First-principles data

According to r²SCAN, HgZnSe2 (Cm) (+1.5% uniaxial strain along [11-20]) has an energy relative to the unstrained cell of 0.945 meV/atom and a uniaxial stress, positive in tension of 0.775 GPa. At the r²SCAN level, ZnTe (P63mc) (-1% biaxial strain in the (0001) plane) shows an energy relative to the unstrained cell of 2.126 meV/atom and a mean in-plane stress, positive in tension of -1.177 GPa.